{"formula": "the gas-phase protolysis Si(CH3)4 + HCl → SiCl(CH3)3 + CH4", "xc": "transition-state theory with Eckart tunneling on ωB97M-V//ωB97X-D3(BJ)", "remark": "this method missed its lab check on rates", "log10 of the reaction probability per collision (100 °C, high-pressure limit)": -24.5, "log10 of the reaction probability per collision (200 °C, high-pressure limit)": -20.1, "log10 of the reaction probability per collision (300 °C, high-pressure limit)": -17.2, "log10 of the reaction probability per collision (400 °C, high-pressure limit)": -15.1}
{"formula": "rutile-phase TiO2 with 1 substitutional Zr on the Ti sublattice per 8-formula-unit supercell", "case": "P1 structure, (101) film constrained to the MoO2 lattice, directions refer to the ideal rutile unit cell", "xc": "DFT-LDA", "remark": "not checked against measurements; for one orientation of the dopants; undoped rutile TiO2 comes out much too soft; includes local shifts around the defects", "mean polar displacement of Ti along a [Å]": 0.015, "mean polar displacement of Ti along b [Å]": 0.041, "mean polar displacement of Ti along c [Å]": 0.003}